First-principles data

In2CS in P3m1, tin dopant on an indium site (Sn_{In}) (4-fold site), doped with 5.56% tin, biaxially strained by +1% in the ordered crystal's own (0001) plane by GGA-PBEsol -> unit cell dimension a 3.828 Å, lattice constant c 6.604 Å, average distance from the dopant site to its nearest neighbor 2.153 Å, relative variation of the volume per atom 0.270 %
Mg4GeSiO8 in P3m1, neutral oxygen vacancy (V_{O}) (site 4 of 4), 28-atom supercell, referenced to the pure elements by PBE+D2 (remark: doubtful: it includes the strain energy of another functional's geometry) -> E_form 4.25 eV